Task: estimate the HSE06 hybrid DFT result for monoclinic samarium borate [C2/c] (remark: 4f levels left out).
Answer: calculated E$_g$ 6.53 eV